Calculated properties

Cs2SnI6 in Fm-3m (+2% uniaxial strain along [001]) was studied in DFT-r2SCAN, where its E(ε) − E(0) equals 0.512 meV per atom and its longitudinal stress in uniaxial tension (+) or compression (−) equals 0.196 GPa.
Within SevenNet-0 (machine-learned potential), AgHgAsS3 in Cc (-1.6% biaxial strain in the (010) plane) is found to have an E(ε) − E(0) of 1.249 meV per atom and an average in-plane stress (σ$_{xx}$ + σ$_{yy}$)/2 (tensile > 0) of -0.516 GPa.